Computed values

4H-SiC (space group P63mc), Mg on Si's site next to interstitial F, 4H polytype, charge +1, spin 1, on the quasi-cubic site of Si, about Cs symmetry, nucleus: Si with 4 C at 1.85 to 1.89 Å, 1.85 Å from the atom with the most spin, mean of 2 alike, the higher in isotropic coupling's size of 2 such by HSE06 (remark: the isotropic part lacks core polarization) → eigenvalue of A(²⁹Si) closest to zero 14.0 MHz, ²⁹Si A-tensor principal component of second-largest magnitude 14.5 MHz, ²⁹Si A-tensor eigenvalue of greatest magnitude 14.8 MHz
reduced-density amorphous SiO2, reaction Si-O + HCl → Si-Cl + H-O of one molecule with one Si-O bond, at one 1.64 Å bond picked for a low product, with the attacked Si bonded to 4 O, and the leaving O to 2 Si at an angle of 134° to the bond by PBE0-D3(BJ) on r2SCAN+rVV10 geometries (remark: barely checked against measurements; the glass is a bond-switching model; probably about 0.2 eV too low, to judge by coupled cluster on molecules) → energy of the transition state with respect to the separated reactants (free molecule and glass) 0.91 eV, barrier to reaction from the molecule's energetically most favourable state beside the bond 1.22 eV
Mo (space group Im-3m), Cu–Cu solute pair (both atoms on Mo lattice sites), 108-site supercell, 3.24 Å apart, on lattice sites 3.15 Å apart, sharing 4 host neighbours by r2SCAN (remark: this method missed its lab check on indium's pairs in Cu and Ag) → binding energy Eb (positive values indicate an attractive interaction) -0.043 eV
an extra Ti atom in amorphous AlN, charge +1, Fermi level at mid-gap, mean over cells' lowest sites by HSE06 on r2SCAN geometries (remark: not checked against measurements; a learned potential made the glass; an electronic state is unsure) → solution energy relative to an isolated Ti atom -4.43 eV